Calculations on Ac2CuCoO6 (actinium copper cobalt oxide) (C2/m) with r²SCAN+U yield a dNN(Co–O) of 1.89 Å, a dNN(Cu–O) of 1.98 Å and a dNN(Ac–O) of 2.67 Å.

With DFT-r2SCAN, we obtain for Y2W2C3 (C2/m) an avg. Bader vol. (Y) of 14.2 Å³, an avg. Bader vol. (W) of 17.6 Å³ and an avg. Bader vol. (C) of 13.3 Å³.

With DFT-r2SCAN, we obtain for the Ag-In-Bi compound AgIn8Bi2 (C2/m) a C46 of 2.1 GPa.

With DFT-r2SCAN, we obtain for SrPd2Sb2 (strontium palladium antimonide) (P2_1/m) a resistivity–mean free path product along the worst axis of 43.6 ×10⁻¹⁶ Ω m².